diamond-cubic Ge (space group Fd-3m), Hg on Ge's site, at the measured lattice, charge 0, spin 1, about C3v symmetry, nucleus: Ge with 4 Ge at 2.44 to 2.46 Å, 4.01 Å from the atom with the most spin, mean of 6 alike | HSE06 (remark: the ground state is unsure; probably depends on the cell's size; sensitive to the k-mesh; the isotropic part lacks core polarization) | smallest-magnitude principal value of the ⁷³Ge hyperfine tensor: 0.49 MHz | ⁷³Ge A-tensor principal component (second largest in magnitude): 0.82 MHz | germanium-73 hyperfine interaction along the principal axis of strongest coupling: -2.44 MHz
alpha-quartz GeO2 (space group P3121), N on O's site next to N on O's site, charge +1, spin 1/2, about C1 symmetry, nucleus: Ge with 3 O at 1.72 to 1.74 Å and 1 N at 1.95 Å, 1.95 Å from the atom with the most spin | HSE06 (remark: the isotropic part lacks core polarization) | smallest-magnitude principal value of the ⁷³Ge hyperfine tensor: 9.00 MHz | ⁷³Ge A-tensor principal component (second largest in magnitude): 9.27 MHz | germanium-73 hyperfine interaction along the principal axis of strongest coupling: 10.5 MHz